DFT results

Np₂NaBr₈ (P1̄) / r2SCAN+rVV10 / Np–Br nearest-neighbor distance: 2.74 Å / Na–Br nearest-neighbor distance: 2.78 Å
C₉H₁₀N₄O₂ (P1̄) / r2SCAN+rVV10 / bulk modulus divided by modulus of rigidity: 2.38 / longitudinal speed of sound: 3.75 km/s / transverse acoustic velocity: 1.94 km/s / average speed of sound: 2.18 km/s / θ_Debye: 309 K / κ_min: 0.97 W/m·K
Ca2H3Br (P-3m1) / r2SCAN meta-GGA / incompressibility: 45 GPa
SnNi₂Tm₆ (Immm) / r2SCAN meta-GGA / incompressibility: 66 GPa
Rb2Li2PuO4 (C2/m) / r2SCAN+U / Li–O nearest-neighbor distance: 1.96 Å / Pu–O nearest-neighbor distance: 2.22 Å / Rb–O nearest-neighbor distance: 2.94 Å
Nb₃TiZr₃N₈ (R3̄m) / r2SCAN meta-GGA / atomic volume: 11.6 Å³ per atom
Li2RuO3 (C2/m) / HSE06 hybrid DFT / largest unsigned sphere-projected magnetic moment among ruthenium sites: 0.64 μ_B
PbCPH₆Br₃ (Pm) / r2SCAN+rVV10 / atomic volume: 17.9 Å³ per atom
In₂MnBr₆Cl₂ (C2/m) / r2SCAN+U+rVV10 / asymptotic Curie temperature: -2.3 K
ZnFeMn (I4mm) / r2SCAN meta-GGA / product of resistivity and electron mean free path along the least favourable axis: 14.5 ×10⁻¹⁶ Ω m² / current spin polarization: 63 %
ZnRuFe₂N (P4/mmm) / r2SCAN meta-GGA / ratio of absorption cross-section to particle volume for a small sphere suspended in water at wavelengths of 400 to 700 nm: 15 μm²/μm³ / ratio of absorption cross-section to particle volume for a small sphere suspended in water at wavelengths of 700 to 1350 nm: 4.6 μm²/μm³
Na₂OHF (P2₁/m) / r2SCAN+rVV10 / ΔE(VB1–VB2): 0.03 eV
RbMgScSe3 (P21/m) / r2SCAN+rVV10 / average electron effective mass: 1.00 m₀
manganese carbonate (Pnma) / r2SCAN+U / G: 40.8 GPa / Young's modulus E: 108 GPa / lateral contraction ratio ν: 0.33 / ρ_calc: 3.59 g/cm³ / hydrostatic bulk modulus: 102 GPa / elastic anisotropy (universal index): 0.56 [expt.: MnCO3 (hexagonal, R-3c): density 3.7 g/cm³ (298 K); MnCO3 (rhodochrosite, R-3c): bulk modulus 114 GPa]
CuCaO₂ (Pnma) / r2SCAN+U / E_above_hull: 30 meV per atom / ρ_calc: 4.91 g/cm³
Ba3InAlSn2 (Imm2) / r2SCAN meta-GGA / product of resistivity and electron mean free path along the least favourable axis: 435 ×10⁻¹⁶ Ω m²